Calculated properties

binary-encounter-Bethe (BEB) theory on G0W0 levels//ωB97X-D3(BJ) gives gaseous NS (name: nitrogen monosulfide) (remark: not checked against measurements) an electron energy at the peak of the ionization cross section of 74 eV.
binary-encounter-Bethe (BEB) theory on G0W0 levels//ωB97X-D3(BJ) gives gaseous In(SH)2 (name: bis(sulfanyl)indium) (remark: not checked against measurements) an electron energy at the peak of the ionization cross section of 62 eV.
binary-encounter-Bethe (BEB) theory on G0W0 levels//ωB97X-D3(BJ) gives gaseous Sb(NH2) (name: amidoantimony) (remark: not checked against measurements; a ground state's spin is unsure) an electron energy at the peak of the ionization cross section of 57 eV.
binary-encounter-Bethe (BEB) theory on G0W0 levels//ωB97X-D3(BJ) predicts that gaseous ZnMe(NCO) (name: (isocyanato)(methyl)zinc) (remark: not checked against measurements) has an electron energy at the peak of the ionization cross section of 90 eV.
binary-encounter-Bethe (BEB) theory on G0W0 levels//ωB97X-D3(BJ) predicts that gaseous GeMe3(NCO) (name: (isocyanato)trimethylgermane) (remark: not checked against measurements) has an electron energy at the peak of the ionization cross section of 76 eV.
binary-encounter-Bethe (BEB) theory on G0W0 levels//ωB97X-D3(BJ) gives gaseous NF2 (name: nitrogen difluoride) (remark: not checked against measurements) an electron energy at the peak of the ionization cross section of 116 eV.
binary-encounter-Bethe (BEB) theory on G0W0 levels//ωB97X-D3(BJ) gives gaseous GaMeBr (name: bromo(methyl)gallium) (remark: not checked against measurements) an electron energy at the peak of the ionization cross section of 64 eV.
binary-encounter-Bethe (BEB) theory on G0W0 levels//ωB97X-D3(BJ) predicts that gaseous GaH3 (name: gallium trihydride) (remark: not checked against measurements) has an electron energy at the peak of the ionization cross section of 69 eV.
binary-encounter-Bethe (BEB) theory on G0W0 levels//ωB97X-D3(BJ) predicts that gaseous Sb(CF3) (name: (trifluoromethyl)antimony) (remark: not checked against measurements) has an electron energy at the peak of the ionization cross section of 85 eV.
binary-encounter-Bethe (BEB) theory on G0W0 levels//ωB97X-D3(BJ) predicts that gaseous 1,3-C4F6 (name: hexafluoro-1,3-butadiene) (remark: not checked against measurements) has an electron energy at the peak of the ionization cross section of 110 eV.